Computed values

1. reduced-density amorphous InGaZnO4 (ρ = 4.75 g cm⁻³), O atom (bonded to 1 In, 1 Ga and 1 Zn; 2.38 Å from the defect) at an O vacancy holding one H (charge +1; as H on metal; the missing O was bonded to 1 In, 1 Ga and 2 Zn; nearest metals Zn at 1.7 Å, Zn at 1.9 Å, Ga at 2.2 Å, In at 2.5 Å and Zn at 3.1 Å): HSE06 on r2SCAN geometries (remark: such values missed their lab check; a learned potential made the glass) quadrupole coupling C_Q of ¹⁷O 4.48 MHz